Calculated properties

formula & space group & system & functional & calculated minimum direct band gap [eV] & experiment \\
\hline
rhombohedral barium metatitanate & - & +0.8% strain applied along the [0001] axis & r²SCANh & 3.942 & unstrained BaTiO3 (P4mm): smallest direct gap = 3.05 eV (298 K, optical absorption) \\
Li2TaNbO6 & P4/mmm & - & PBE0@PBE & 4.539 & - \\